First-principles data

With HSE06+MBD-FI (on r2SCAN+rVV10's structures), we obtain for InSbS3 (space group Pnma, #62) (scheme: MBD-FI, parts: chains) a binding energy of chains in HSE06+MBD-FI of 393 meV/Å.

Calculations on Sb4Se3S3 (space group Pmc21, #26) (scheme: MBD-FI, parts: chains) with HSE06+MBD-FI (on r2SCAN+rVV10's structures) yield a binding energy of chains in HSE06+MBD-FI of 388 meV/Å.